Formula & Space group & Functional & Modulus of rigidity [GPa] & Young's modulus E [GPa] \\
\hline
La$_{3}$Ni$_{2}$Sn$_{3}$ & Cmcm & GGA-PBEsol & 32 & 85 \\